ordered Cd0.5Hg0.25Zn0.25Te (Pm, #6)
functional: LDA
energy of mixing ΔE_mix (reference states: Cd3ZnTe4 and Hg3ZnTe4, both in space group Pm): 1.587 meV/atom